First-principles data

Calculations on NaCsS [No. 187] with GGA-PBEsol yield a bulk modulus of 21 GPa.